Simulation summary

HSE06 on r2SCAN geometries gives an O atom (bonded to 2 In and 1 Ga; to 2 In, 1 Ga and 1 Zn without the defect; 2.42 Å from the defect) at an O vacancy holding one H (charge -1; as H on metal; the missing O was bonded to 3 In; nearest metals In at 1.6 Å, In at 2.1 Å, In at 2.2 Å, Ga at 2.9 Å and Ga at 3.5 Å) in a-InGaZnO4 (cooling rate 3 K/ps) (remark: such values missed their lab check; a learned potential made the glass; metals trap two of the electrons, and in HSE06 such forms are almost never as stable as charge +1) a quadrupole coupling C_Q of ¹⁷O of 3.95 MHz.